Compound, Functional, Remark, net spin polarization N_↑ − N_↓ in the 0 charge state [μB], Nearest-neighbor Nb–S distance in charge state 0 [Å], Bader charge of Nb for the defect in charge state 0 [e], net spin polarization N_↑ − N_↓ in the -1 charge state [μB], Nearest-neighbor Nb–S distance in charge state -1 [Å], Bader charge of Nb for the defect in charge state -1 [e]
single Nb-for-W substitution in a freestanding 2H-WS2 monolayer strained in plane to ε_xx = ε_yy = −2%, HSE06, "such sites, shapes and spins missed their lab check", 1, 2.43, 1.66, 0.0, 2.42, 1.65